Calculated properties

NbNi2 (space group P63/mmc), neutral Ni vacancy defect (Vac_Ni) (site 1 of 2), 36-atom cell; SG4; density of states within about 0.4 eV of the Fermi level 1.325 states/eV per atom
CoPt4Cu5 (space group P-1); HSE06; theoretical band gap 0.00 eV
Ti5Co3 (space group P4/mmm), Pd substituting for Co (Pd_Co) (13-fold site), 1 in 12; PBEsol; substitution energy 0.01 eV
VFe2Pt3 (space group P4/mmm), (110) surface, 7.6 Å film; PET-OMat-S (machine-learned potential); surface energy 2.31 J/m²
half-Heusler ScNiBi; HSE06; theoretical smallest direct gap 1.321 eV
Cu2CdSiSe4 (space group Pmn21), Te substituting for Cu (Te_Cu), 1 in 8; r2SCAN; substitution energy 2.34 eV
Fe4PtPd2Ni3 (space group P4mm), Cr substituting for Fe (Cr_Fe) (site 4 of 4), 25% Cr; BLYP; density of states within about 0.4 eV of the Fermi level 1.043 states/eV per atom; spin polarisation near the Fermi level -29.51 %; net spin moment of the cell 10.54 μB; largest spin moment on one atom 2.890 μB
Ta2Nb4CN5 (space group C2/m), neutral Nb vacancy (next to 6 N), 36-atom cell, from the pure elements; r2SCAN+SOC (remark: doubtful: it includes the strain energy of another functional's geometry); formation energy 2.15 eV
Hf3Ti3TeS5Se6 (space group P31m), close pair; r2SCAN+D3(BJ); lattice constant a 6.263 Å; lattice constant c 24.24 Å; shortest distance between the two Te atoms 3.616 Å
CuHgSeBr (space group Pmma), In substituting for Hg (In_Hg) (site 2 of 2), 1 in 8; PBEsol; substitution energy 0.22 eV
NbPtS2Se2 (space group Pm), 2D sheet, 3 layers; optB88-vdW (remark: doubtful); work function 5.15 eV
Ba3Cu2O5, (010) film, about 8 Å thick (on the ordered crystal's own axes), with Sr for the outermost Ba; r2SCAN; magnetic moment 0.10 μB per atom
CdBi2 (space group I4122), In substituting for Cd (In_Cd), 1 in 8; r2SCAN; density of states within about 0.4 eV of the Fermi level 0.152 states/eV per atom
HfRuFeGa (space group F-43m); PBEsol+DMFT; largest lasting moment of a d shell in the paramagnet 0.826 μB; largest instantaneous moment of a d shell 1.868 μB; mass enhancement of the quasiparticles 1.659
V3O7 (trivanadium heptoxide) (space group Pmmn), neutral vanadium vacancy defect (Va_V) (7-fold site), 40-atom cell; HSE06+D3(BJ) (remark: doubtful); theoretical widest gap near the Fermi level 1.186 eV
cubic indium germanate, Te substituting for O (Te_O) (2-fold site), 1 in 28; MACE-MPA-0 (machine-learned potential); substitution energy 6.83 eV